Simulation summary

1. SrCu2(SeO3)2Cl2 (P2_1, #4): r2SCAN+U average Bader volume per Sr atom 17.4 Å3, average Bader volume per Cu atom 10.6 Å3, average Bader volume per Se atom 15.0 Å3, average Bader volume per Cl atom 28.4 Å3, average Bader volume per O atom 13.8 Å3
2. SrAl2Ge2 (P-3m1): r²SCAN average Bader volume per Sr atom 19.7 Å3, average Bader volume per Al atom 9.6 Å3, average Bader volume per Ge atom 38.3 Å3
3. TiPdCd (P4/nmm, #129): r²SCAN average Bader volume per Ti atom 12.3 Å3, average Bader volume per Pd atom 20.0 Å3, average Bader volume per Cd atom 19.2 Å3
4. Y6AuC3 (P21/m): r²SCAN average Bader volume per Y atom 17.9 Å3, average Bader volume per Au atom 39.6 Å3, average Bader volume per C atom 22.2 Å3
5. C12H11AgF3N3O3S2 (P-1, #2): r2SCAN+rVV10 average Bader volume per Ag atom 21.6 Å3, average Bader volume per C atom 9.3 Å3, average Bader volume per O atom 17.3 Å3, average Bader volume per N atom 13.8 Å3, average Bader volume per H atom 5.9 Å3, average Bader volume per S atom 13.5 Å3
6. Pd3HgH (Pm-3m, #221): r²SCAN average Bader volume per Pd atom 15.4 Å3, average Bader volume per Hg atom 17.8 Å3, average Bader volume per H atom 3.0 Å3
7. FeIrS4 (P2_1/c, #14): r²SCAN average Bader volume per Fe atom 9.2 Å3, average Bader volume per Ir atom 14.8 Å3, average Bader volume per S atom 15.4 Å3
8. Sc2PtAl3 (P6_3/mmc, #194): r²SCAN average Bader volume per Sc atom 12.1 Å3, average Bader volume per Pt atom 35.6 Å3, average Bader volume per Al atom 14.6 Å3
9. Y4Bi2AsSe (P2/m, #10): r2SCAN+rVV10 average Bader volume per Y atom 16.6 Å3, average Bader volume per Bi atom 42.0 Å3, average Bader volume per As atom 35.4 Å3, average Bader volume per Se atom 33.7 Å3
10. TaNbPd2B2 (Amm2, #38): r²SCAN average Bader volume per Ta atom 12.2 Å3, average Bader volume per Nb atom 12.1 Å3, average Bader volume per Pd atom 16.4 Å3, average Bader volume per B atom 8.8 Å3
11. ordered Ba0.125Sr0.375Ca0.5 (Immm, #71): r²SCAN average Bader volume per Ba atom 54.4 Å3, average Bader volume per Sr atom 42.7 Å3, average Bader volume per Ca atom 55.9 Å3
12. BaRhZn3 (C2/m, #12): r²SCAN average Bader volume per Ba atom 28.9 Å3, average Bader volume per Rh atom 22.9 Å3, average Bader volume per Zn atom 19.1 Å3